Computed values

TiCu2Al (space group P4/mmm) by PBEsol+SOC -> magnetic moment 0.16 μ_B/atom
tetragonal ZrNiAuSi2 (space group No. 119) by PBEsol -> cell volume per atom 15.0 Å^3/atom
trigonal IrSeF (space group No. 156) by rev-vdW-DF2 -> cell volume per atom 16.7 Å^3/atom
monoclinic ordered Sn0.5Ge0.5S0.25Se0.75 (space group No. 6), 2/2 superlattice by r2SCAN+rVV10 -> electron effective mass 0.38 m_e
orthorhombic Pt2Rh2CuAl3 (space group No. 47), 3/3 superlattice by PBEsol -> calculated band-gap energy 0.00 eV
Sc3Ru2Fe (space group P4/mmm) by WC -> magnetic moment 0.23 μ_B/atom
monoclinic WNiRh (space group No. 12), 2/2 superlattice by SevenNet-0 (machine-learned potential) -> ΔH_f -0.20 eV/atom
orthorhombic Al2NbVO8 (space group No. 51), 2/2 superlattice by BLYP (remark: doubtful) -> electron effective mass 3.66 m_e
orthorhombic ordered AlSb0.5As0.5 (space group No. 65), 1/1 superlattice by sX-LDA -> median optical excitation energy 4.269 eV
monoclinic LaBrClI (space group No. 6), 1/1 superlattice by HSE06 -> calculated band-gap energy 3.92 eV
orthorhombic La4Pd4CuAg (space group No. 47), 1/1 superlattice by r2SCAN -> density 8.005 g/cc, average nearest-neighbor distance 2.823 Å, length of lattice vector a 3.917 Å, lattice parameter b 4.154 Å, unit cell dimension c 14.70 Å, average bond length from Ag to its 2 closest atoms 2.841 Å
hexagonal CuNi (space group No. 187), 3/3 superlattice by PBEsol -> cell volume per atom 10.9 Å^3/atom
orthorhombic Nb5V5Pd2 (space group No. 51), 2/2 superlattice by r2SCAN (remark: doubtful: two programs disagree under PBEsol) -> imaginary refractive index (589 nm) 4.118
orthorhombic Co3Ni3Cu2 (space group No. 31), 2/2 superlattice by EAM (force field) -> cell volume per atom 11.3 Å^3/atom
hexagonal CaFe2Ni3 (space group No. 191) by PBEsol+DMFT -> largest screened d-shell local moment in the paramagnetic phase 2.402 μB, largest instantaneous d-shell magnetic moment 2.627 μB
MnB2 (space group P6/mmm) by LDA (remark: not the ground state) -> ΔH_f -0.30 eV/atom [lab value: formation enthalpy = -94.14 kJ/mol (298 K)]
LaV2Si2C (space group P4/mmm) by MACE-MPA-0 (machine-learned potential) -> cell volume per atom 15.6 Å^3/atom
tetragonal Cu2AuGaS4 (space group No. 121) by r2SCAN -> density 5.675 g/cc, average nearest-neighbor distance 2.294 Å, length of lattice vector a 5.398 Å, unit cell dimension c 10.48 Å, average bond length from S to its 4 closest atoms 2.317 Å
tetragonal ErIrGe3 (space group No. 107) by PBEsol+SOC -> density of electronic states g(E) within roughly 0.4 eV on either side of the Fermi level 1.184 states/eV per atom, largest local spin magnetic moment μ_spin 2.297 μB, maximum magnitude of the site-projected orbital moment 3.622 μB
tetragonal SrPtSi2Ge (space group No. 107) by PET-OMAD-S (machine-learned potential) -> polycrystalline shear modulus in the Voigt-Reuss-Hill approximation 41.77 GPa, Hill Young's modulus E_H 109.0 GPa, elastic tensor component C11 140.4 GPa, elastic tensor component C12 62.27 GPa, elastic tensor component C13 70.45 GPa, elastic tensor component C33 148.2 GPa
Ni6MnBi (space group Fm-3m), 1 + 1 superlattice by r2SCAN -> magnetic moment 0.77 μ_B/atom
cubic AsTe (space group No. 225) by r2SCAN (remark: doubtful: it includes the strain energy of another functional's geometry) -> ΔH_f 0.15 eV/atom
NbMo2 (space group P-3m1) by PBEsol -> density of electronic states g(E) within roughly 0.4 eV on either side of the Fermi level 0.546 states/eV per atom, polycrystalline shear modulus in the Voigt-Reuss-Hill approximation 102.6 GPa, Hill Young's modulus E_H 270.5 GPa, elastic tensor component C11 378.4 GPa, elastic tensor component C12 173.8 GPa, elastic tensor component C13 194.3 GPa
tetragonal Nb6CoRh (space group No. 115), 2/2 superlattice by HSE06 -> cell volume per atom 16.4 Å^3/atom